Calculated properties

compound & symmetry & system & method & remark & substitution energy [eV] \\
\hline
PtSi₄P₄ & P1 & Ge replacing Si (site 4 of 4), substituted fraction x = 1/16 & PET-MAD-S 1.6 (machine-learned potential) & - & 0.3 \\
RbC₂O₂ & P1̄ & As replacing C, substituted fraction x = 1/12 & SCAN & doubtful: it includes the strain energy of another functional's geometry & 1.9 \\
SnGe₅Si₂ & I4̄ & Al replacing Sn, substituted fraction x = 1/5 & r2SCAN meta-GGA & - & 0.1 \\
A15 V₃Sb & - & Si replacing Sb, substituted fraction x = 1/8 & DFT (PBEsol) & - & -0.9 \\
AgGaTe2 & I-42d & Co substituting for Ga, 1 in 8 & AM05 & doubtful: it includes the strain energy of another functional's geometry & 2.3 \\
Sr₃ScCrO₆ & R3̄c & P replacing O, substituted fraction x = 1/24 & DFT (PBEsol) & not the ground state & 6.4 \\
Ti₂WNb₂C₅ & R3m & Hf replacing Nb (site 2 of 2), substituted fraction x = 1/8 & r2SCAN+SOC & - & -0.8 \\
PdIn & Pm-3m & Y substituting for Pd, 1 in 16 & r2SCAN meta-GGA & - & 1.1 \\
TaNb2MoC2 & P3m1 & Mn substituting for Ta, 1 in 4 & DFT (PBEsol) & - & 1.4 \\
zinc-blende mercury sulfide & - & Pb replacing Hg, substituted fraction x = 1/16 & r2SCAN+rVV10 & - & -0.2 \\
4H-Ge & P63/mmc & Li substituting for Ge (site 1 of 2), 1 in 32 & HSE06 hybrid DFT & doubtful & 2.0 \\
Sn₂Ge₃ & C2/m & In replacing Ge (site 2 of 3), substituted fraction x = 1/18 & HSE06 hybrid DFT & doubtful: it includes the strain energy of another functional's geometry & 0.2 \\
TaCrGaC & P-3m1 & Ge substituting for C (next to 6 Cr), 1 in 8 & DFT (PBEsol) & - & 2.6 \\
Zr₂CuP & Amm2 & Ag replacing Cu, substituted fraction x = 1/7 & HSE06 hybrid DFT & - & 1.1 \\
4H-zinc sulfide & - & Br replacing S (site 1 of 2), substituted fraction x = 1/16 & DFT-LDA & - & 2.0 \\
CsLiMnTe₂ & I4̄m2 & Cu replacing Mn, substituted fraction x = 1/5 & r2SCAN meta-GGA & not the ground state & 1.6 \\
Ag₃PSe₄ & Pmn2₁ & Bi replacing P, substituted fraction x = 1/4 & DFT-LDA & doubtful: it includes the strain energy of another functional's geometry & 0.6 \\
ThIn₂PbTe₄ & P2/m & I replacing Te (next to 3 In, 2 Pb and 1 Th), substituted fraction x = 1/16 & r2SCAN meta-GGA & - & 0.2 \\
PtAgCu₂ & I4/mmm & Ni replacing Cu, substituted fraction x = 1/16 & r2SCAN meta-GGA & - & 0.5 \\
Sc4GaAl2N7 & Cm & Pb substituting for Sc (site 3 of 4), 1 in 12 & PET-MAD-S 1.6 (machine-learned potential) & - & 7.3 \\
Zr₄SnSe₅Te₅ & P3m1 & Sb replacing Te (site 5 of 5), substituted fraction x = 1/15 & PET-OMAD-S (machine-learned potential) & doubtful: it includes the strain energy of another functional's geometry & 1.4 \\
orthorhombic SiSe2 & Ibam & Mg substituting for Si, 1 in 12 & r2SCAN+D3(BJ) & - & 0.9 \\
Y₂PtPd₃In₂ & P3m1 & Ge replacing In (next to 6 Pd), substituted fraction x = 1/8 & r2SCAN meta-GGA & - & 0.2 \\
NbRhCu₄ & F4̄3m & Ir replacing Rh, substituted fraction x = 1/4 & vdW-DF2 & doubtful: it includes the strain energy of another functional's geometry & -0.1 \\
Sc₂TiRu₃Si₃ & Cm & As replacing Si (next to 3 Ru, 4 Sc and 2 Ti), substituted fraction x = 1/9 & r2SCAN meta-GGA & - & -0.4 \\
alpha-iron disilicide & - & Re replacing Si, substituted fraction x = 1/16 & AM05 & doubtful: it includes the strain energy of another functional's geometry & 2.2 \\
Chevrel-phase Mo₃Se₄ & - & W replacing Mo, substituted fraction x = 1/12 & MS0 & doubtful: it includes the strain energy of another functional's geometry & 0.5 \\
Rb₂PdI₂Br₄ & I4/mmm & Cl replacing Br, substituted fraction x = 1/16 & MS1 & doubtful: it includes the strain energy of another functional's geometry & -0.2 \\
HfRu₂Si₂ & I4/mmm & Ga replacing Si, substituted fraction x = 1/10 & PET-OMat-S (machine-learned potential) & - & 1.4 \\
Rh₂InSi & P4/mmm & Sn replacing In, substituted fraction x = 1/8 & BEEF-vdW & doubtful: it includes the strain energy of another functional's geometry & 0.4 \\
Sr₂Cu₃O₅ & Cmmm & Rb replacing Sr, substituted fraction x = 1/8 & BEEF-vdW & doubtful: it includes the strain energy of another functional's geometry & 4.0 \\
Hf₂CSe & R3m & Zr replacing Hf (site 1 of 2), substituted fraction x = 1/14 & OFR2 & doubtful: it includes the strain energy of another functional's geometry & -0.2 \\